Within HSE06 ΔSCF on r2SCAN+rVV10 geometries, a Hf atom (bonded to 4 Cl, and to N of the surface) of intact adsorbed HfCl4 on amorphous Si$_3$N$_4$ terminated with 4.3 F and 4.3 NH per nm² (adsorbate coverage of 0.86 per nm²) (remark: not checked against measurements; one small patch, and a learned potential made the glass; the surface is metastable, as it has a lower form; less sure for a transition metal in a compound) is found to have a XPS chemical shift of Hf 4f7/2 vs. Hf bonded to 4 Cl in HfCl$_4$(g) of -1.96 eV.
Within r2SCAN+rVV10, the reaction O-H* + Ti(OiPr)4 → O-Ti(OiPr)3* + iPrOH (first ligand exchange) on α-Al$_2$O$_3$(0001), chlorinated, 5.1 terminal Cl plus 5.1 bridging OH per nm² (cell cross-section 1.37 nm² parallel to the surface) is found to have a formed Ti-O bond length in the final state (FS) of 2.12 Å.